[RPBE] CuGeSbTe (R3m), pH: 0 (remark: relaxed again to a volume 9% larger than its try's): H adsorption potential (RPBE) = -0.82 V, electrosorption valency γ_H calculated with the RPBE functional = 0.80
[r2SCAN+rVV10] Y8Bi5Sn3Te24 (Cm): shear modulus = 15 GPa, Young's modulus (Y) = 38 GPa
[DFT-r2SCAN] TiCoRu2Al2 (P3m1): formation energy = -0.73 eV atom⁻¹
[TASK] Al2C3Li3Sc (Imm2): theoretical Eg^dir − Eg (TASK) = 0.07 eV
[DFT-r2SCAN] CoNi3Si4 (P21/m), (012) surface, no spin: surface energy = 1.83 J/m^2
[r2SCAN+rVV10] As2CdSr2 (Cmc2_1): magnetic moment per atom = 0.00 Bohr magnetons per atom
[DFT-HSE06] LiMg2N4ScSr2 (P2_1/c): theoretical direct band gap = 3.15 eV, theoretical Eg (with SOC) = 3.07 eV
[r2SCAN+rVV10] Pb2RaSe2Te (P-3m1): formation energy = -1.11 eV atom⁻¹
[DFT-r2SCAN] C2MoZr (P6_3/mmc), (20-21)-oriented surface: surface energy = 2.82 J/m^2
[DFT-PBEsol] Bi2HfO7Th (Cmcm): formation energy = -2.56 eV atom⁻¹
[DFT-r2SCAN] CoGa3O10Si2 (P2_12_12): shear modulus = 78 GPa, Young's modulus (Y) = 201 GPa
[r2SCAN+rVV10] Rb4CaBiI3 (P4/nmm): magnetic moment per atom = 0.00 Bohr magnetons per atom
[DFT-r2SCAN] Sc10Zr5Ru10Ag9Si (I4): shear modulus = 61 GPa, Young's modulus (Y) = 160 GPa
[r2SCAN+rVV10] BiCaSn2 (Cmcm), (010)-oriented surface: surface energy = 0.65 J/m^2
[DD-r2SCANH with spin-orbit coupling] CaLaAgHgO4 (P2/m): theoretical bandgap = 4.36 eV
[DFT-r2SCAN] TiV4O12 (P213): shear modulus = 31 GPa, Young's modulus (Y) = 80 GPa
[HSEsol] CCdN2 (R-3m): formation energy = 0.06 eV atom⁻¹
[RPBE] HgPd5 (C2/m), (001)-oriented surface, slab: large (remark: relaxed again to a volume 12% larger than its try's): Ead of H using RPBE = -0.10 eV, Ead of S using RPBE = -0.26 eV, RPBE adsorption energy difference E_ads(H) − E_ads(S) = 0.16 eV
[r2SCANh] Fe17O48P11V2 (P1): Eg (r2SCANh) = 1.71 eV
[DFT-HSE06] Y20Hf9N32 (R32): theoretical direct band gap = 1.55 eV, density = 7.36 g cm⁻³, E_compound − E_competing phases = 40 meV atom⁻¹
[DFT-r2SCAN] Ag2Na3PtSn3 (Cmc2_1): magnetic moment per atom = 0.00 Bohr magnetons per atom
[DFT-r2SCAN] O24Pb4Pt3Sn5 (P2), (100)-oriented surface: surface energy = 1.31 J/m^2
[DFT-r2SCAN] BiNaNi (Pnma): compression modulus = 52 GPa
[DFT-r2SCAN] CoLa2Si (P6_3/mmc): largest site-resolved magnetic moment = 0.81 μ_B, saturation magnetisation μ_0M_s = 0.08 T, magnitude of the spin polarisation P at the Fermi energy = 21 %, FM stabilisation energy against the most favourable competing order = 19 meV per magnetic atom